First-principles data

BiInAu2 (P4/mmm), -0.75% uniaxial strain along [100]
functional: HSE06 hybrid DFT
calculated bandgap energy: 0.00 eV

C4H4N6S2 (C2/c), at 8 GPa
functional: HSE06+D3(BJ)
remark: doubtful: the cell isn't fully relaxed
calculated bandgap energy: 4.71 eV

Li2SnP2 (P-3m1)
functional: AM05
calculated bandgap energy: 0.00 eV

Ir3Si (I4/mcm), +4.5% biaxial strain in the (001) plane
functional: vdW-DF-C09
calculated bandgap energy: 0.00 eV

RaRbF6 (Pm-3)
functional: mTASK
calculated bandgap energy: 0.00 eV

PbCd3Se2Te2 (Fmm2)
functional: HISS
calculated bandgap energy: 1.99 eV

Zn3Mn2Zr (P4/mmm), -2% biaxial strain in the (001) plane
functional: PBEsol+DMFT
calculated bandgap energy: 0.00 eV

SnC2N2Se2 (P-1)
functional: GW (G0W0 from r2SCAN)
calculated bandgap energy: 3.47 eV

AgSbSe (Pnma), +1.6% uniaxial strain along [001]
functional: DFT (PBEsol)
calculated bandgap energy: 0.00 eV

AlV5 (C2/m)
functional: HSE06 hybrid DFT
calculated bandgap energy: 0.00 eV

Al2Pt4MnCr (P4/mmm), on the lattice of CrMnRh4Al2
functional: DFT (PBEsol)
calculated bandgap energy: 0.00 eV

GaBN2 (P-4m2), +2% uniaxial strain along [110]
functional: vdW-DF2
calculated bandgap energy: 3.51 eV

HfCrNaTe4 (Cm), spins alternating (001) planes
functional: HISS
calculated bandgap energy: 0.85 eV

Mg5SrP4 (P-3m1)
functional: mTASK
calculated bandgap energy: 2.51 eV

VTi3S6 (R-3)
functional: PBEsol+DMFT
calculated bandgap energy: 0.00 eV
experimental value: V0.3333TiS2 (alloy): band gap = 0 eV (a metal, no gap)

U2NBiSe2 (P-4m2)
functional: rVV10
calculated bandgap energy: 0.00 eV